Computed values

Calculations on CrNb3Se6 [P1] with DFT (r2SCAN) yield a cell volume per atom of 21.0 Å³/atom.